CsCl-type MnNi / r²SCAN / magnetic moment: 2.40 μB/atom
ZnNi2SeO6 (Cm) / r²SCAN+U / magnetic moment: 0.00 μB/atom